a-InZnO (In:Zn = 1:2), O atom (bonded to 2 In and 2 Zn at 1.98 to 2.35 Å), defect-free quenched configuration #3 | LAK on r²SCAN geometries (remark: such values missed their lab check; a learned potential made the glass) | nuclear quadrupole coupling constant C_Q of ¹⁷O 2.39 MHz
amorphous Ga2O3 (a-Ga2O3), O atom (bonded to 3 Ga at 1.89 to 1.92 Å) (the lower in coupling of 2 such), defect-free quenched configuration #8 | r²SCAN with semicore states (remark: such values missed their lab check; a learned potential made the glass) | nuclear quadrupole coupling constant C_Q of ¹⁷O 5.59 MHz
a-InGaO (In:Ga = 3:1), O atom (bonded to 3 In and 1 Ga at 2.02 to 2.60 Å), defect-free quenched configuration #7 | LAK on r²SCAN geometries (remark: such values missed their lab check; a learned potential made the glass) | nuclear quadrupole coupling constant C_Q of ¹⁷O 3.25 MHz
amorphous In-Ga-Zn oxide (In:Ga:Zn = 2:3:1), O atom (bonded to 1 In, 1 Ga and 1 Zn; 3.17 Å from the defect) at an O vacancy (charge 0; the missing O was bonded to 2 In and 2 Ga; nearest metals Ga at 1.7 Å, In at 1.9 Å, Ga at 2.6 Å, In at 2.7 Å and Ga at 3.6 Å) | HSE06 on r²SCAN geometries (remark: such values missed their lab check; a learned potential made the glass) | nuclear quadrupole coupling constant C_Q of ¹⁷O 5.84 MHz
In-Ga-Zn oxide (amorphous, 1:4:1 metal atomic ratio), O atom (bonded to 3 Ga and 1 Zn; to 3 Ga without the defect; 3.95 Å from the defect) at an O vacancy holding two H (charge +2; as one H on metal and a hydroxyl; the missing O was bonded to 1 In, 1 Ga and 1 Zn; nearest metals Ga at 2.0 Å, In at 2.2 Å, Zn at 2.2 Å, Ga at 3.2 Å and Ga at 3.8 Å) | LAK on r²SCAN geometries (remark: such values missed their lab check; a learned potential made the glass) | nuclear quadrupole coupling constant C_Q of ¹⁷O 3.63 MHz
a-InZnO (In:Zn = 5:1), O atom (bonded to 3 In and 1 Zn at 2.04 to 2.36 Å), defect-free quenched configuration #4 | r²SCAN with semicore states (remark: such values missed their lab check; a learned potential made the glass) | nuclear quadrupole coupling constant C_Q of ¹⁷O 1.97 MHz
a-GaZnO (Ga:Zn = 1:2), O atom (bonded to 1 Ga and 3 Zn; 3.03 Å from the defect) at interstitial H (charge +1; as a hydroxyl; nearest metals Ga at 2.4 Å, Zn at 2.4 Å, Zn at 2.5 Å, Zn at 2.9 Å and Zn at 3.0 Å) | HSE06 on r²SCAN geometries (remark: such values missed their lab check; a learned potential made the glass; includes a lasting rearrangement of the glass; the sign means little, as η is near 1) | nuclear quadrupole coupling constant C_Q of ¹⁷O -2.52 MHz
a-GaZnO (Ga:Zn = 1:1), O atom (bonded to 3 Ga; 3.63 Å from the defect) at interstitial H (charge +1; as a hydroxyl; nearest metals Ga at 2.4 Å, Zn at 2.6 Å, Zn at 2.6 Å, Ga at 2.6 Å and Zn at 2.7 Å) | r²SCAN (remark: such values missed their lab check; a learned potential made the glass) | nuclear quadrupole coupling constant C_Q of ¹⁷O 6.40 MHz | asymmetry parameter η of the electric field gradient tensor 0.56
amorphous In-Ga oxide (In:Ga = 2:1), O atom (of a hydroxyl; neighbours In at 2.19 Å (which has 6 O), In at 2.23 Å (6 O), Ga at 2.24 Å (6 O); H at 0.981 Å; 0.98 Å from the defect) at interstitial H (charge -1; as a hydroxyl; nearest metals Ga at 2.6 Å, In at 2.7 Å, In at 2.7 Å, In at 2.8 Å and Ga at 3.0 Å) | LAK on r²SCAN geometries (remark: such values missed their lab check; a learned potential made the glass; it may ionize in a larger cell; metals trap two of the electrons, and in HSE06 such forms are almost never as stable as charge +1) | nuclear quadrupole coupling constant C_Q of ¹⁷O -6.08 MHz | asymmetry parameter η of the electric field gradient tensor 0.64
a-InZnO (In:Zn = 2:1), O atom (bonded to 4 In; 2.90 Å from the defect) at an O vacancy holding one H (charge +1; as H on metal; the missing O was bonded to 3 In and 1 Zn; nearest metals In at 1.9 Å, In at 2.3 Å, In at 2.3 Å, Zn at 2.7 Å and In at 3.3 Å) | LAK on r²SCAN geometries (remark: such values missed their lab check; a learned potential made the glass) | nuclear quadrupole coupling constant C_Q of ¹⁷O 3.07 MHz
In-Ga-Zn oxide (amorphous, 5:1:6 metal atomic ratio), O atom (bonded to 1 In, 1 Ga and 1 Zn; 2.56 Å from the defect) at interstitial H (charge -1; as a hydroxyl; nearest metals Zn at 2.4 Å, Zn at 2.4 Å, In at 2.6 Å, In at 2.7 Å and Ga at 3.1 Å) | r²SCAN (remark: such values missed their lab check; a learned potential made the glass; it may ionize in a larger cell; metals trap two of the electrons, and in HSE06 such forms are almost never as stable as charge +1) | nuclear quadrupole coupling constant C_Q of ¹⁷O 5.01 MHz | asymmetry parameter η of the electric field gradient tensor 0.44
a-GaZnO (Ga:Zn = 5:1), O atom (bonded to 3 Ga; 2.58 Å from the defect) at interstitial H (charge +1; as a hydroxyl; nearest metals Ga at 2.3 Å, Ga at 2.4 Å, Ga at 2.7 Å, Ga at 2.9 Å and Ga at 3.1 Å) | r²SCAN (remark: such values missed their lab check; a learned potential made the glass; the sign means little, as η is near 1) | nuclear quadrupole coupling constant C_Q of ¹⁷O 4.48 MHz | asymmetry parameter η of the electric field gradient tensor 0.99